According to r2SCAN with HSE06 band edges, the La(Ca) defect in CaGa2S4 (Fddd, no. 70) (site 8a at 0.12 0.12 0.12, in the growth that favours it most) (remark: further charges may be stable) has a formation energy at the VBM for charge state +1 of -2.03 eV.

At the r2SCAN level, the Zr6In2N (110) surface (Fm-3m, no. 225) (outermost layer half a layer of Zr, subsurface Zr2In2N) shows an outward relaxation of surface Zr atoms relative to the slab center of -0.23 Å.

At the r2SCAN level, interstitial boron (B(i)) diffusion in bulk 2H-MoS2 (P6_3/mmc, no. 194) (+1 charge state) shows a migration barrier in the (0 0 1) plane of 0.49 eV and an upper bound on the 3D migration barrier of 0.83 eV.

According to r2SCAN, the NbO2 (001) surface (I4_1/amd, no. 141) (outermost layer NbO2, subsurface NbO2) has an outward relaxation of surface Nb atoms relative to the slab center of -0.16 Å.